{"compound": "InAl2N3", "space_group": "I-4m2", "method": "GGA-PBEsol", "mass per unit volume [g cm⁻³]": 4.872, "average nearest-neighbor distance [Å]": 1.947, "lattice parameter a [Å]": 3.233, "c-axis lattice parameter [Å]": 13.74, "average Al-site bond length (4 nearest neighbors) [Å]": 1.914}